| crystal | case | method | remark | result |
|---|---|---|---|---|
| a bilayer of α-In2Se3-type Al2Se3 (fourfold side down) in AbBcA CaAbC stacking | sites lettered from the bottom, anions in capitals | r2SCAN+rVV10 | not checked against measurements; rough, as the gap is nearly or fully closed | valence band edge relative to the vacuum level above the top surface (at 0.24 of the distance from Γ to M) -6.855 eV; share of the VBM partial charge density in layer 1 from the bottom 0.00 %; share of the VBM partial charge density in layer 2 from the bottom 100 %; conduction band edge at M with respect to the vacuum level above the slab -6.727 eV; CBM weight on layer 1 from the bottom 100 %; CBM weight on layer 2 from the bottom 0.00 % |
| SnS2-supported PtSSe layer (Se-Pt-S bottom to top) in AbC AbC registry | site letters run upward, cations lowercase and anions uppercase, layers constrained to equal in-plane lattice constants | rev-vdW-DF2 with spin-orbit coupling | not checked against measurements | VB maximum position w.r.t. the vacuum above the slab (at 0.41 of the Γ→K segment) -6.435 eV; share of the VBM partial charge density in layer 1 from the bottom 2 %; share of the VBM partial charge density in layer 2 from the bottom 98 %; conduction band edge at M with respect to the vacuum level above the slab -6.131 eV; CBM weight on layer 1 from the bottom 92 %; CBM weight on layer 2 from the bottom 8 % |
| polar α-In2Se3-type monolayer Ga2Se3 carrying a GaSe-type InTe monolayer on top | √3×√3 on 2×2 cells, rotated by 30°, the polar layer strained to fit, the polar layer's dipole away from GaSe-type InTe, which lies on its sixfold side | rev-vdW-DF2 with spin-orbit coupling | not checked against measurements | valence band maximum relative to the vacuum above (at 0.33 of the way from Γ to M in the supercell's folded zone) -5.429 eV; share of the VBM partial charge density in layer 1 from the bottom 11 %; share of the VBM partial charge density in layer 2 from the bottom 89 %; vacuum-aligned CBM (top-surface vacuum, supercell Γ) -4.916 eV; CBM weight on layer 1 from the bottom 99 %; CBM weight on layer 2 from the bottom 1 % |
| 5-layer stack of H-MoTe2 in AbA BcB CaC BcB AbA stacking | stacking sequence read from the bottom up, capital letters denote anions | rev-vdW-DF2 with spin-orbit coupling | not checked against measurements | VBM at K relative to the vacuum level above -4.839 eV; share of the VBM partial charge density in layer 1 from the bottom 0.00 %; share of the VBM partial charge density in layer 2 from the bottom 2 %; share of the VBM partial charge density in layer 3 from the bottom 96 %; share of the VBM partial charge density in layer 4 from the bottom 2 %; share of the VBM partial charge density in layer 5 from the bottom 0.00 % |
| monolayer InS (GaSe type) on monolayer ZrSe2, parallel-stacked, AbC BccB | site letters run upward, cations lowercase and anions uppercase, layers constrained to equal in-plane lattice constants | HSE06 on r2SCAN+rVV10 geometries | not checked against measurements | absolute Γ-point VBM position (referenced to the vacuum above) -6.316 eV; share of the VBM partial charge density in layer 1 from the bottom 100 %; share of the VBM partial charge density in layer 2 from the bottom 0.00 %; conduction band edge at M with respect to the vacuum level above the slab -5.012 eV; CBM weight on layer 1 from the bottom 99 %; CBM weight on layer 2 from the bottom 1 % |
| bilayer of α-In2Se3-type In2Te3 (fourfold side down) on α-In2Se3-type In2Te3 (fourfold side up) in AcBbA CbBaC stacking | stacking sequence read from the bottom up, capital letters denote anions | r2SCAN+rVV10 | not checked against measurements | valence band edge relative to the vacuum level above the top surface (at 0.29 of the distance from Γ to M) -5.789 eV; share of the VBM partial charge density in layer 1 from the bottom 50 %; share of the VBM partial charge density in layer 2 from the bottom 50 %; Γ-valley conduction band edge Ec relative to the vacuum level on the upper side -4.996 eV; CBM weight on layer 1 from the bottom 50 %; CBM weight on layer 2 from the bottom 50 % |
| a bilayer of GaSe-type GaInS2 (S-Ga-In-S from the bottom) on SnS2 in AbC BccB stacking | sites lettered from the bottom, anions in capitals, strained to a common lattice | optB86b-vdW | not checked against measurements | vacuum-aligned VBM (upper-side vacuum) -6.668 eV; conduction band minimum relative to the top vacuum level -5.767 eV |
| 2-QL In2S3 film (α-In2Se3 prototype) with AbBcA–BaCcB stacking and an octahedral–octahedral interface | compressed along the stacking direction at 4 GPa, stacking written bottom first, anions in caps | rev-vdW-DF2 | not checked against measurements; a layer's own planes slip at some shifts, so it may keep its form only by symmetry | vacuum-aligned VBM (upper-side vacuum) -5.273 eV; conduction band minimum relative to the top vacuum level -4.694 eV |
| bilayer of MoSiGeN4 (N-Ge-N-Mo-N-Si-N from the bottom) on WSi2N4 in AbBcBbA BaAcAaB stacking | site letters run upward, cations lowercase and anions uppercase, layers constrained to equal in-plane lattice constants | rev-vdW-DF2 | not checked against measurements | vacuum-aligned VBM (upper-side vacuum) -4.638 eV; conduction band minimum relative to the top vacuum level -3.953 eV |
| two-layer HfSSe on SnS2 heterostructure in the AbC AcB stacking, with S-Hf-Se sequence from the bottom in the top layer | site letters run upward, cations lowercase and anions uppercase, layers constrained to equal in-plane lattice constants | rev-vdW-DF2 | not checked against measurements | vacuum-aligned VBM (upper-side vacuum) -5.919 eV; conduction band minimum relative to the top vacuum level -5.463 eV |
| single-layer AlGaSe2Te with the α-In2Se3 structure, layer sequence Se–Al–Te–Ga–Se from the bottom | polarization-flipped form with the fourfold metal on top, at the lattice of the polar form with the fourfold metal at the bottom | LDA | not checked against measurements; the polar form is unstable | vacuum-aligned VBM (upper-side vacuum) -4.229 eV; conduction band minimum relative to the top vacuum level -4.197 eV |
| an SnS-type monolayer of SnGeSeTe (Ge and Se above, Sn and Te below) | relaxed from a polar start | r2SCAN | not checked against measurements; another form is lower than the polar one | vacuum-aligned VBM (upper-side vacuum) -4.905 eV; conduction band minimum relative to the top vacuum level -3.787 eV |
| α-In2Se3-type monolayer of Al2SSe2 (S-Al-Se-Al-Se from the bottom) | polarization-flipped form with the fourfold metal on top, at the lattice of the polar form with the fourfold metal at the bottom | LDA | not checked against measurements | vacuum-aligned VBM (upper-side vacuum) -4.948 eV; conduction band minimum relative to the top vacuum level -3.245 eV |
| 1L AgBiP2Se6 (CuInP2S6 prototype) | relaxed from a polar start, dipole pointing up | r2SCAN+rVV10 | not checked against measurements | VB maximum position w.r.t. the vacuum above the slab (at 0.44 of the Γ→K segment) -5.775 eV; CBM at K vs. vacuum (top surface) -3.937 eV |
| ZrS2 monolayer on a polar single-layer CuInP2Se6 substrate | (√3×√3)R30° on (1×1), polar layer strained to fit, with ZrS2 on its Cu-free face and its dipole pointing away from that face | rev-vdW-DF2 with spin-orbit coupling | not checked against measurements | VBM relative to the vacuum level above, at Γ of the folded supercell Brillouin zone -5.838 eV; share of the VBM partial charge density in layer 1 from the bottom 100 %; share of the VBM partial charge density in layer 2 from the bottom 0.00 %; E_CBM relative to the upper vacuum level, at M in the supercell's folded zone -5.506 eV; CBM weight on layer 1 from the bottom 4 %; CBM weight on layer 2 from the bottom 96 % |
| two-layer PtSSe on ZrS2 heterostructure in the AbC AcB stacking, with Se-Pt-S sequence from the bottom in the top layer | site letters run upward, cations lowercase and anions uppercase, layers constrained to equal in-plane lattice constants | r2SCAN+rVV10 | not checked against measurements | VB maximum position w.r.t. the vacuum above the slab (at 0.41 of the Γ→K segment) -6.667 eV; share of the VBM partial charge density in layer 1 from the bottom 1 %; share of the VBM partial charge density in layer 2 from the bottom 99 %; conduction band edge at M with respect to the vacuum level above the slab -6.043 eV; CBM weight on layer 1 from the bottom 99 %; CBM weight on layer 2 from the bottom 1 % |
| 2-QL Ga2Te3 film (α-In2Se3 prototype) with AbBcA–BaCcB stacking and an octahedral–octahedral interface | stacking sequence read from the bottom up, capital letters denote anions | LDA | not checked against measurements; rough, as the gap is nearly or fully closed; a layer's own planes slip at some shifts, so it may keep its form only by symmetry | vacuum-aligned VBM (upper-side vacuum) -4.387 eV; conduction band minimum relative to the top vacuum level -4.513 eV |
| van der Waals bilayer of monolayer H-MoTe2 on polar monolayer Ga2Te3 in the α-In2Se3 structure | 2×2 on √3×√3 cells, rotated by 30°, the polar layer strained to fit, the polar layer's dipole towards H-MoTe2, which lies on its fourfold side | rev-vdW-DF2 | not checked against measurements; rough, as the gap is nearly or fully closed | vacuum-aligned VBM (upper-side vacuum) -4.456 eV; conduction band minimum relative to the top vacuum level -4.406 eV |
| 6-layer stack of BN in Ab Bc Ca Bc Ca Ab stacking | stacking sequence read from the bottom up, capital letters denote anions | rev-vdW-DF2 | not checked against measurements | vacuum-aligned VBM (upper-side vacuum) -5.622 eV; conduction band minimum relative to the top vacuum level -1.582 eV |
| a bilayer of GaSe-type Ga2SeTe (Te-Ga-Ga-Se from the bottom) on ZrSe2 in AbC BccB stacking | sites lettered from the bottom, anions in capitals, strained to a common lattice | LDA | not checked against measurements; rough, as the gap is nearly or fully closed | vacuum-aligned VBM (upper-side vacuum) -5.177 eV; conduction band minimum relative to the top vacuum level -5.303 eV |
| HfSSe monolayer on a GaSe monolayer in AbbA CbA stacking, with HfSSe ordered Se-Hf-S from the bottom | site letters run upward, cations lowercase and anions uppercase, layers constrained to equal in-plane lattice constants | rev-vdW-DF2 with spin-orbit coupling | not checked against measurements | VB maximum position w.r.t. the vacuum above the slab (at 0.14 of the Γ→K segment) -5.855 eV; share of the VBM partial charge density in layer 1 from the bottom 77 %; share of the VBM partial charge density in layer 2 from the bottom 23 %; conduction band edge at M with respect to the vacuum level above the slab -5.158 eV; CBM weight on layer 1 from the bottom 1 %; CBM weight on layer 2 from the bottom 99 % |
| a bilayer of GaSe-type Ga2SeTe (Se-Ga-Ga-Te from the bottom) on SnSe2 in AbC BaaB stacking | sites lettered from the bottom, anions in capitals, strained to a common lattice | optB86b-vdW | not checked against measurements; rough, as the gap is nearly or fully closed | vacuum-aligned VBM (upper-side vacuum) -5.031 eV; conduction band minimum relative to the top vacuum level -5.012 eV |
| 2D SnSiSeTe sheet with the SnS prototype structure, Si and Se on the upper face and Sn and Te on the lower face | initialized with a polar distortion and relaxed | r2SCAN | not checked against measurements; another form is lower than the polar one | vacuum-aligned VBM (upper-side vacuum) -5.446 eV; conduction band minimum relative to the top vacuum level -4.322 eV |
| polar α-In2Se3-type monolayer Ga2S3 carrying a GaSe-type AlS monolayer on top | 1×1/1×1 supercell, strain on the polar layer, polarization pointing toward GaSe-type AlS, which sits on the polar layer's fourfold-coordinated side | rev-vdW-DF2 | not checked against measurements | vacuum-aligned VBM (upper-side vacuum) -5.415 eV; conduction band minimum relative to the top vacuum level -4.324 eV |
| 1L AgScP2Se6 (CuInP2S6 prototype) | relaxed from a polar start, dipole pointing up | LDA | not checked against measurements; it has no polar well | vacuum-aligned VBM (upper-side vacuum) -5.745 eV; conduction band minimum relative to the top vacuum level -4.278 eV |
| boron phosphide layer on MoSSe (Se bottom, Mo middle, S top) in AbA Ca stacking | site letters run upward, cations lowercase and anions uppercase, layers constrained to equal in-plane lattice constants | rev-vdW-DF2 | not checked against measurements | vacuum-aligned VBM (upper-side vacuum) -5.355 eV; conduction band minimum relative to the top vacuum level -4.382 eV |
| PtSSe-on-PtSe2 bilayer, AbC BcA stacked, with the PtSSe layer ordered Se-Pt-S upward | site letters run upward, cations lowercase and anions uppercase, layers constrained to equal in-plane lattice constants | HSE06 on r2SCAN+rVV10 geometries | not checked against measurements | VB maximum position w.r.t. the vacuum above the slab (at 0.24 of the Γ→K segment) -6.577 eV; share of the VBM partial charge density in layer 1 from the bottom 56 %; share of the VBM partial charge density in layer 2 from the bottom 44 %; conduction band minimum at 0.72 of the way along Γ–K relative to the top vacuum level -5.020 eV; CBM weight on layer 1 from the bottom 71 %; CBM weight on layer 2 from the bottom 29 % |
| ZnBr2/ZrS2 bilayer with CdI2-type ZnBr2 over ZrS2, antiparallel, in AbC AcB stacking | site letters run upward, cations lowercase and anions uppercase, layers constrained to equal in-plane lattice constants | LDA | not checked against measurements | vacuum-aligned VBM (upper-side vacuum) -6.386 eV; conduction band minimum relative to the top vacuum level -5.373 eV |
| an α-In2Se3-type monolayer of AlInSSe2 (Se-Al-S-In-Se from the bottom) | the polar form is the one with its fourfold metal below, in the reversed form with its fourfold metal above, on the polar form's lattice | r2SCAN+rVV10 | not checked against measurements | VBM at K relative to the vacuum level above -5.413 eV; Γ-valley conduction band edge Ec relative to the vacuum level on the upper side -3.535 eV |
| bilayer of GaSe-type GaInSe2 (Se-In-Ga-Se from the bottom) on ZrSe2 in AbC AccA stacking | site letters run upward, cations lowercase and anions uppercase, layers constrained to equal in-plane lattice constants | LDA | not checked against measurements | vacuum-aligned VBM (upper-side vacuum) -5.469 eV; conduction band minimum relative to the top vacuum level -5.054 eV |
| single-layer TaOF2 with the NbOI2-type structure | initialized with a polar distortion and relaxed | r2SCAN+rVV10 | not checked against measurements; it has no polar well; another form is lower than the polar one | VBM at S relative to the vacuum level above -5.947 eV; Γ-valley conduction band edge Ec relative to the vacuum level on the upper side -5.325 eV |
| antiparallel-stacked bilayer of ZnBr2 in the CdI2 structure on GaSe, AbbA BaC configuration | site letters run upward, cations lowercase and anions uppercase, layers constrained to equal in-plane lattice constants | rev-vdW-DF2 | not checked against measurements | vacuum-aligned VBM (upper-side vacuum) -5.915 eV; conduction band minimum relative to the top vacuum level -4.096 eV |